Computed values

We ran PBE on LaSi<sub>2</sub>NbO<sub>8</sub> (space group No. 119) and found that its energy of formation is -2.79 eV/atom.

When a sheet of Sb4SeSTe4 (space group Pm) (1 layer) is calculated with r2SCAN+rVV10, the energy of formation is -0.11 eV/atom.

When a (110) film of ScInN2 (about 9 Å thick ({100} on the underlying cubic axes)) is calculated with r²SCAN, the ionization energy is 3.86 eV.

When MgZnAl<sub>4</sub>O<sub>8</sub> (space group No. 216) is calculated with PBEsol, the bulk modulus is 197 GPa.

We ran optB88-vdW on Sn4S7Se (space group Pm) (remark: doubtful) and found that its mean electron mass is 0.36 m_e.

We ran PBE+D3 on a 2D form of BiSbTe<sub>3</sub> (space group No. 160) (3 layers thick) (remark: doubtful) and found that its electron affinity is 4.50 eV.

When a sheet of SrH4O3 (space group Pmc21) (1 layer) is calculated with HSE06@PBE, the computed band gap is 6.07 eV.

When In substituting for Ge in Ge3Si3N8 (space group R3) (1 in 6) is calculated with MACE-MPA-0 (machine-learned potential), the substitution energy is 1.93 eV.